Calculations on the O_i–P_Cu defect pair in copper (space group Fm-3m, no. 225) (108-site cell, d_pair = 3.98 Å, 1 host neighbor in common, CN(O–Cu) = 6) with DFT-r2SCAN yield a change in total relaxation volume on association of the two defects of -0.4 Å³, a greatest distance moved by a host atom of 0.24 Å, an O Bader charge of -1.14 e, a closest O-Cu contact of 1.96 Å, a P Bader charge of -0.56 e and a closest P-Cu contact of 2.38 Å.